Compound; System; Method; Remark; Result
O-site F in amorphous In-Ga mixed oxide ([In]:[Ga] = 1:5); at an O site with original bond lengths of 1.85 and 1.86 Å (Ga–O) and 2.18 Å (In–O), E_F at the CBM, relative to ½F2 and ½O2; HSE06 (relaxed in HSE06); "a learned potential made the glass; not checked against measurements; one site in one model"; "formation energy (charge +1) -0.25 eV; formation energy (charge -1) 0.43 eV"
F interstitial in amorphous Ga-Zn-O (Ga:Zn = 5:1); site where it relaxes to a fluoride ion in charge state -1, F coordinated to two Ga atoms at 1.94 and 2.02 Å, E_F at the CBM, relative to ½F2; HSE06 (relaxed in HSE06); "a learned potential made the glass; not checked against measurements; one site in one model"; formation energy (charge -1) -3.70 eV
interstitial Cl in amorphous In-Zn oxide (In:Zn = 5:1); at a site where it rests at charge -1 as a chloride ion, with Cl bonded to Zn at 2.41 Å, Zn at 2.42 Å, In at 2.83 Å, Fermi level at the conduction band minimum, against ½Cl2; HSE06 (relaxed in HSE06); "a learned potential made the glass; not checked against measurements; one site in one model"; formation energy (charge -1) -0.85 eV
F interstitial in amorphous Ga-Zn-O (Ga:Zn = 2:1); site of a twofold-coordinated fluoride anion at charge -1, F–Ga and F–Zn distances of 1.92 and 2.10 Å respectively, Fermi energy at the conduction band edge, with respect to ½F2; r2SCAN meta-GGA; "a learned potential made the glass; not checked against measurements; one site in one model"; formation energy (charge -1) -3.61 eV
SiH3 adsorbed on Mo(110) with a precoverage of 1.7 (CH3)3CN nm⁻²; 1.75 nm² surface supercell; r²SCAN+rVV10//rev-vdW-DF2; "the same calculation in rev-vdW-DF2 missed its lab check on clean surfaces; an adsorbed state may be short-lived"; formation energy (against SiH4(g) and H2(g)) -2.44 eV
Cp adsorbed on Si-terminated C49-TiSi2(021) (axes a < c < b); -; RPBE//rev-vdW-DF2; the same calculation in rev-vdW-DF2 missed its lab check; formation energy (against CH4(g) and H2(g)) 6.79 eV
an interstitial N2 molecule in amorphous InGaZnO4 (cooled at 3 K/ps); at a site beside a void where it rests at charge 0 as an N2 molecule, with N bonded to no metal, and N bonded to no metal, Fermi level at the conduction band minimum, against N2 gas; DD-PBE0; "a learned potential made the glass; not checked against measurements; without dispersion; one site in one model; includes a lasting rearrangement of the glass"; formation energy (charge 0) 1.23 eV
CCOH on Ru(10-11); -; r²SCAN+rVV10//rev-vdW-DF2; the same calculation in rev-vdW-DF2 missed its lab check; formation energy (against CH4(g), H2O(g) and H2(g)) 2.26 eV
CH3CH2CH2 on Al-terminated γ-TiAl(110); -; rev-vdW-DF2; this method missed its lab check; formation energy (against CH4(g) and H2(g)) 1.84 eV
Mo((CH3)3CN)2(N(CH3)2)2(NH2) adsorbed on Mo/N-terminated β-Mo2N(001); -; rev-vdW-DF2; this method missed its lab check; formation energy (against Mo(s), CH4(g), NH3(g) and H2(g)) 5.18 eV
dmap adsorbed on Cu(111); dmap: 1-dimethylamino-2-propoxide; rev-vdW-DF2; this method missed its lab check; formation energy (against CH4(g), H2O(g), NH3(g) and H2(g)) 3.64 eV
CH3C adsorbed on Co/Si-terminated CoSi(100); -; optB88-vdW//rev-vdW-DF2; the same calculation in rev-vdW-DF2 missed its lab check; formation energy (against CH4(g) and H2(g)) 1.80 eV
nitrogen incorporated in place of oxygen in an amorphous oxide of In, Ga and Zn in the atomic ratio 2:3:1; parent site O, CN = 4: Ga 1.98 Å, In 2.14 Å, In 2.20 Å, In 2.28 Å, Fermi level: CBM, references: ½N2, ½O2; r2SCAN meta-GGA; "a learned potential made the glass; not checked against measurements, and a related check on crystals missed; one site in one model"; "formation energy (charge +1) 5.13 eV; formation energy (charge -1) 3.80 eV"
self-trapped holes (a peroxide at charge +2) in amorphous In-Ga-Zn oxide (In:Ga:Zn = 2:1:1); on atoms within a few Å of an O site at the top of the valence band, originally bonded to Ga at 1.84 Å, Zn at 1.87 Å, Zn at 1.89 Å, Fermi level at the conduction band minimum, against the perfect film; DD-PBE0; "a learned potential made the glass; not checked against measurements, and a related check on crystals missed; a single hole may be bound too weakly; one site in one model"; formation energy (charge +1) 1.84 eV
adsorbed PH2 on Ni–Si-terminated NiSi(010) (lattice constants ordered b < a < c); -; RPBE//rev-vdW-DF2; the same calculation in rev-vdW-DF2 missed its lab check; formation energy (against PH3(g) and H2(g)) -0.78 eV
O-site F in amorphous Ga-Zn mixed oxide ([Ga]:[Zn] = 1:1); at an O site with original bond lengths of 1.83 and 1.88 Å (Ga–O) and 1.99 Å (Zn–O), E_F at the CBM, relative to ½F2 and ½O2; HSE06 hybrid DFT; "a learned potential made the glass; not checked against measurements; one site in one model"; formation energy (charge +1) 0.33 eV
F interstitial in amorphous In-Zn-O (In:Zn = 2:1); mean over 5 sites with 2 In around the defect's anion, Fermi level at the conduction band minimum, against ½F2; HSE06 hybrid DFT; "a learned potential made the glass; not checked against measurements"; formation energy (charge -1) -2.80 eV
F interstitial in amorphous In-Ga-Zn-O (In:Ga:Zn = 4:2:3); site where it relaxes to a fluoride ion in the -1 charge state, F coordinated to two In (2.25, 2.28 Å) and one Zn (2.29 Å), Fermi level at the CBM, referenced to ½F2; HISS; "a learned potential made the glass; not checked against measurements; one site in one model"; formation energy (charge -1) -3.51 eV
Ti(N(CH3)2)2(C2H4)Cl adsorbed on Al-terminated Al3Ti(110); -; r²SCAN+rVV10//rev-vdW-DF2; the same calculation in rev-vdW-DF2 missed its lab check; formation energy (against Ti(s), CH4(g), NH3(g), HCl(g) and H2(g)) 1.79 eV
O interstitial in amorphous In-Zn-O (In:Zn = 1:2); at a site where it rests at charge 0 as a peroxide ion, with O bonded to Zn at 2.00 Å, Zn at 2.07 Å, In at 2.24 Å, and O bonded to In at 2.19 Å, In at 2.51 Å, Fermi level at the conduction band minimum, against ½O2; HISS; "a learned potential made the glass; not checked against measurements, and a related check on crystals missed; one site in one model"; "formation energy (charge 0) 0.48 eV; formation energy (charge -2) -1.95 eV"
CH3N on the Si-terminated PtSi(011) surface (axes b < a < c); -; r²SCAN+rVV10//rev-vdW-DF2; "the same calculation in rev-vdW-DF2 missed its lab check; the surface itself rearranges"; formation energy (against CH4(g), NH3(g) and H2(g)) 1.05 eV
O vacancy near the a-HfO2/monolayer-WSe2 interface; a-HfO2, distance to interface 2: 6.3 Å, site coordination: 3 Hf, E_F = E_VBM(ML WSe2), reference: O2 molecule; HSE06+D3(BJ); "one site in one model; the defect moves or rebonds away from this site; not converged with the cell's size; a lower structure may be missing; not checked against measurements"; formation energy (charge +2) 1.46 eV
surface-bound Co(CH3NC(CH2)NCH3) on CoSi2 (111), Si-terminated; -; r²SCAN+rVV10//rev-vdW-DF2; the same calculation in rev-vdW-DF2 missed its lab check; formation energy (against Co(s), CH4(g), NH3(g) and H2(g)) 4.23 eV
F interstitial in amorphous In-Ga-Zn-O (In:Ga:Zn = 1:2:1); site where it relaxes to a fluoride ion in the -1 charge state, d(F–In) = 2.12 Å, d(F–Zn) = 2.14, 2.31 Å, E_F = E_C, μ_F = ½E(F2); HSE06 hybrid DFT; "a learned potential made the glass; not checked against measurements; one site in one model"; formation energy (charge -1) -3.24 eV
CCHCH(C)O adsorbed on Ir(111); -; RPBE//rev-vdW-DF2; the same calculation in rev-vdW-DF2 missed its lab check; formation energy (against CH4(g), H2O(g) and H2(g)) 7.02 eV
NH2NH adsorbed on the (111) face of rhodium with an existing adlayer of 1.9 acac/nm²; 1.57 nm² cell, acac: acetylacetonate; rev-vdW-DF2; this method missed its lab check on clean surfaces; formation energy (against NH3(g) and H2(g)) 0.39 eV
O2_i molecule in a-In-Ga-Zn-O at an In:Ga:Zn atomic ratio of 3:1:2; E_F = E_CBM, with respect to O2(g), site bordering a void, geometry at charge 0: spin-triplet O2, both O atoms without metal bonds; r2SCAN meta-GGA; "a learned potential made the glass; not checked against measurements, and a related check on crystals missed; without dispersion; one site in one model; includes a lasting rearrangement of the glass"; formation energy (charge -2) -0.14 eV
Ni(CH2CHCH) adsorbed on Ni-terminated δ-Ni2Si(100) (axes b < a < c); -; r²SCAN+rVV10//rev-vdW-DF2; the same calculation in rev-vdW-DF2 missed its lab check; formation energy (against Ni(s), CH4(g) and H2(g)) 3.01 eV
Ta(CH3)F4 adsorbed on Al-terminated Al3Ta(110); -; RPBE//rev-vdW-DF2; "the same calculation in rev-vdW-DF2 missed its lab check; some starts fell apart, so it may be short-lived"; formation energy (against Ta(s), CH4(g), HF(g) and H2(g)) -4.03 eV
SiI adsorbed on Si-terminated Mo3Si(110); -; RPBE//rev-vdW-DF2; the same calculation in rev-vdW-DF2 missed its lab check; formation energy (against SiH4(g), HI(g) and H2(g)) -1.17 eV
vacant O site near the interface of the HfO2/SiO2 stack on the (110) face of Si; 2.5 Å into the amorphous SiO2 from interface 1, the upper (110) face of Si against SiO2, at a site bonded to 2 Si, Fermi level at the VBM of Si, against O2 molecules; HISS; "one site in one model; not converged with the cell's size; not checked against measurements"; "formation energy (charge +2) 4.91 eV; formation energy (charge +1) 6.48 eV"
SiFI adsorbate on Ru/Si-terminated RuSi(110) in the CsCl structure; -; optB88-vdW//rev-vdW-DF2; the same calculation in rev-vdW-DF2 missed its lab check; formation energy (against HF(g), SiH4(g), HI(g) and H2(g)) -3.06 eV